First-principles data

r2SCAN+rVV10 gives a Ba₅LaS₆(101̄) slab (space group C2/m) (S termination above Ba₅LaS₄) a work function of 1.73 eV.
r2SCAN with HSE06 band edges predicts that H in an interstitial position (Hᵢ) in Cu₂InAlS₄ (space group I4̄2m) has a (1-/1+) charge transition level above the VBM of 1.19 eV and a (1-/1+) charge transition level below the CBM of 0.57 eV.
r2SCAN predicts that a Hf₃InB(111) slab (space group Pm3̄m) (B termination above Hf₃In and, on the other side, Hf₃In termination above B) has an avg. surface energy γ_s of 2.36 J m-2 and a mean tensile surface stress averaged over in-plane directions of 2.1 N/m.
r2SCAN+rVV10 with HSE06 band edges gives Sn at the In position (Sn_{In}) in InGaS₃ (space group Cmc2₁) a ZPL energy for hole capture by the 0 charge state of 1.94 eV, a Franck–Condon shift for hole capture at charge 0 of 0.43 eV, a ⟨ħω⟩ (h⁺ capture, initial q = 0) of 32 meV, a lower limit of the Huang-Rhys parameter for hole capture at q = 0 of 13.4, a classical NMP hole-capture barrier (initial charge state 0) of 1.32 eV and an emission peak energy for radiative hole capture in charge state 0 of 1.51 eV.
r2SCAN+rVV10 predicts that a Tb₆IrBr₁₀(113̄) slab (space group P1̄) (4 Br (out of Tb₄IrBr₁₀) termination above Tb, Tb₄IrBr₆ (out of Tb₄IrBr₁₀) and Tb) has a surface energy per unit area of 0.38 J m-2.
r2SCAN gives a BaZn₁₃(100) slab (space group Fm3̄c) (a half-occupied layer of Ba termination above 2 Zn) a direction-averaged surface stress (tensile positive) of 1.2 N/m.
r2SCAN with HSE06 band edges predicts that Ni at the Cu position (Ni_{Cu}) in CuInSiS₄ (space group I4̄) has a zero-phonon energy for electron capture at a centre of charge +1 of 1.65 eV, a reorganisation energy λ for electron capture by a centre of charge +1 of 0.24 eV, an average phonon energy for electron capture in charge state +1 of 37 meV, a lower limit on the Huang–Rhys factor for electron capture by a center of charge +1 of 6.6, a classical nonradiative multiphonon (NMP) barrier for electron capture in charge state +1 of 2.07 eV and a PL band maximum ħω_max for radiative capture of a CBM electron in charge state +1 of 1.41 eV.
r2SCAN+U gives Bi₂CoMnO₆ (space group C2/c) a volume of 11.9 Å³/atom.
r2SCAN+rVV10 gives the (0001) surface of SrBi2Se4 (space group R-3m) (ending in Se over Bi, from the bulk band edges) an E_vac − E_CBM of 4.96 eV.
r2SCAN+rVV10 gives a disordered solid solution of Mo(S₁₋ₓSeₓ)₂ (x = 0.757) (space group R3m) a mean nearest-neighbour Mo–S distance of 2.41 Å and a mean nearest-neighbour Mo–Se distance of 2.53 Å.
r2SCAN gives a neutral N vacancy (V_{N}) in Sc₂ZrN₃ (space group P3̄m1) (site 1b at 0 0 0.5, N-rich) a formation energy before relaxation of 4.72 eV and a change in total magnetization of 0.0 μ_B.
HSE06 predicts that the (001) surface of Y2O2(SO4) (space group C2/c) (ending in Y over O, from the bulk band edges) has an E_vac − E_CBM of -0.51 eV.
HSE06 gives the Ag–In complex (Ag_{Cd}–In_{Cd}) in cadmium telluride (remark: shallow levels aren't counted) a charge state with the lowest formation energy at every E_F in the gap of 0 e.
r2SCAN+rVV10 gives CaThBr₆ (space group Pmma) an exfoliation energy of 14.7 meV/Å^2, an exfoliation energy E_exf of 35 meV/atom, an ionization potential of the 2D sheet of 6.77 eV and a monolayer electron affinity of 4.14 eV.
r2SCAN gives a disordered solid solution of WₓMo₁₋ₓC (x = 0.733) (space group P6̄m2) a mixing energy per atom (ΔE_mix) of 0.9 meV/atom, a symmetric Margules parameter W of 0.009 eV per shared site, a mass density of 13.77 g/cm3 and an excess volume over the linear Vegard interpolation between end members of 0.0 %.
DD-RSH-CAM predicts that H in an interstitial position (Hᵢ) in NbSeCl₃ (space group P2/c) has a (0/1+) charge transition level above the VBM of 1.02 eV, a donor ionization energy (0/1+) of 1.65 eV, an acceptor ionization energy (1-/0) of 2.27 eV and a (1-/0) charge transition level below the CBM of 0.40 eV.
HSE06 gives Li in an interstitial position (Liᵢ) in 1T-zirconium disulfide (space group P3̄m1) a (0/1+) charge transition level above the VBM of 1.69 eV and a donor ionization energy (0/1+) of 0.02 eV.
r2SCAN+rVV10 with HSE06 band edges predicts that N at the S position (N_{S}) in Cd₃TeS₂ (space group Fdd2) (site 8a at 0 0 0.64, in the growth that favours it most) (remark: further charges may be stable) has a charge-state +2 formation energy (E_F at the VB maximum) of 3.46 eV, a charge-state +1 formation energy (E_F at the VB maximum) of 3.66 eV, a charge-state 0 formation energy (E_F at the VB maximum) of 3.23 eV and a charge-state -1 formation energy (E_F at the VB maximum) of 3.58 eV.
HSE06 gives interstitial O in Bi2MgO4 (space group C2/m) (remark: further charges may be stable) a (2+/4+) charge transition level above the VBM of 0.38 eV, a (2+/4+) charge transition level below the CBM of 2.85 eV, a (0/2+) charge transition level above the VBM of 1.14 eV, a (0/2+) charge transition level below the CBM of 2.09 eV, an acceptor ionization energy (1-/0) of 1.35 eV and a (1-/0) charge transition level below the CBM of 1.88 eV.
r2SCAN with HSE06 band edges gives a Zn vacancy (V_{Zn}) in calcium zinc oxysulfide (space group P6₃mc) a full width at half maximum of the emission band at 300 K for electron capture at charge -1 of 0.47 eV.
r2SCAN predicts that a Li₃Ba₂NbN₄(101̄) slab (space group C2/c) (Ba termination above N) has a surface energy per unit area of 0.62 J m-2.
r2SCAN with HSE06 band edges gives La on Ca's site in Sr2CaMoO6 (space group P21/c) (remark: further charges may be stable) an unpaired electron count at charge +2 of 1, an unpaired electron count at charge +1 of 0.00 and an unpaired electron count at charge 0 of 1.
r2SCAN gives an antiperovskite Ca₃SnO(210) slab (Ca₂O termination above CaSn, from the bulk band edges) an ionization potential (IP) of 2.43 eV.
r2SCAN predicts that a Co₂TiGe(110) slab (space group Fm3̄m) (Co₂TiGe termination above Co₂TiGe) has a vertical relaxation of surface cobalt (negative towards the centre of the slab) of -0.12 Å, a vertical relaxation of surface titanium (negative towards the centre of the slab) of 0.02 Å and a vertical relaxation of surface germanium (negative towards the centre of the slab) of 0.06 Å.